| compound | system | method | remark | result |
|---|---|---|---|---|
| the reaction Al(CH3)2* + WBr5* → Al(CH3)2Br* + WBr4* on W(110) | - | RPBE//rev-vdW-DF2 | the saddle is mainly another motion than the bond's breaking; a reactant or product has no intact minimum; further bonds break past the saddle | Ea relative to separately adsorbed reactants 0.30 eV |
| reaction Ni(tmeda)Cl2* + SiCl3* → Ni(tmeda)Cl* + SiCl4* on Ni/Si-terminated NiSi(010) (axes b < a < c) | tmeda: tetramethylethylenediamine | optB88-vdW//rev-vdW-DF2 | the same calculation in rev-vdW-DF2 missed its lab check | Ea relative to separately adsorbed reactants 1.49 eV |
| the reaction Ni(Me-amd)2* + O* → Ni(Me-amd)* + CH3NC(CH3)(O)NCH3* on Ni(111) | Me-amd: N,N'-dimethylacetamidinate | optB88-vdW//rev-vdW-DF2 | the same calculation in rev-vdW-DF2 missed its lab check; only an estimate, as no saddle converged | Ea relative to separately adsorbed reactants 2.68 eV |
| Al(CH3)2* + CuI* → Al(CH3)2I* + Cu* on Al/Cu-terminated η2-CuAl(001) (b < c < a setting) | - | rev-vdW-DF2 | this method missed its lab check | Ea relative to separately adsorbed reactants 0.72 eV |
| reaction Ir(cod)(Cp)* + O* → Ir(Cp)* + cyclo[CH(O)CH2CH2CHCHCH2CH2CH]* on Ir(211) | cod: 1,5-cyclooctadiene | r2SCAN+rVV10//rev-vdW-DF2 | the same calculation in rev-vdW-DF2 missed its lab check; an adsorbate's ring lies on the surface, and has nearly left its metal; the saddle is only one stage's, and another may be higher; the barrier may be far too high, as the path may not begin at the reactant's lowest pose; DFT didn't follow the whole path | Ea relative to separately adsorbed reactants 3.54 eV |
| Langmuir–Hinshelwood step HCOOH* + I* → HCOO* + HI* on the (110) surface of Mo precovered with 5.3 I per nm² | 1.12 nm² cell | rev-vdW-DF2 | this method missed its lab check on clean surfaces' barriers; the layer rearranges into a higher form than its reference, and a lower one may exist | Ea relative to separately adsorbed reactants 1.42 eV; reverse Ea relative to isolated adsorbed products 0.72 eV; ETS(covered) − ETS(clean), both relative to the gas phase 1.86 eV |
| the reaction AlCl2* + NiCl2* → AlCl3* + NiCl* on Al-terminated Ni2Al3(10-11) | - | r2SCAN+rVV10//rev-vdW-DF2 | the same calculation in rev-vdW-DF2 missed its lab check; the path may rise further; only an estimate, as no saddle converged | Ea relative to separately adsorbed reactants 0.63 eV |
| the reaction HfI4* + SiH3* → HfI3* + SiH3I* on Si-terminated HfSi(210) (axes b < c < a) | - | RPBE//rev-vdW-DF2 | - | Ea relative to separately adsorbed reactants 0.68 eV |